Calculated properties

r2SCAN+SOC run on (101̄0) hexagonal La₃Mg₃PdPt₂ surface in P6̄2m, 13.2 Å film finished: theoretical bandgap = 0.00 eV
SevenNet-l3i5 (machine-learned potential) run on orthorhombic Mg₂PdPt₃Zr₂ in Imm2 finished: Voigt–Reuss–Hill shear modulus = 25.65 GPa, Young's modulus (Voigt–Reuss–Hill average) = 72.23 GPa, max. Γ phonon freq. (computed cell) = 299.0 cm⁻¹, alloy formation enthalpy from the P63/mmc parent compounds MgZrPd₂ and MgZrPt₂ = -8.502 meV atom⁻¹, VRH Poisson's ratio = 0.408, longitudinal acoustic velocity (polycrystalline average) = 3.974 km s⁻¹
HISS run on (110) monoclinic FrPbSb surface in C2/m, 8.6 Å film finished: valence band maximum below the vacuum level = 3.81 eV
mBEEF run on (010) orthorhombic cobalt phosphosulfide surface in Pmn2₁, 13.1 Å film finished: theoretical bandgap = 0.00 eV [observed: bulk CoPS (pyrite-type derivative, tetragonal): band gap 0.4 eV (298 K)]